First-principles data

With DFT (PBEsol), we obtain for Sr5NbV3O15 in No. 156 (remark: doubtful: the cell and its end members may not have kept one structure) a mixing energy relative to Sr5Nb4O15 and Sr5V4O15 in the P-3m1 structure of -9.965 meV per atom.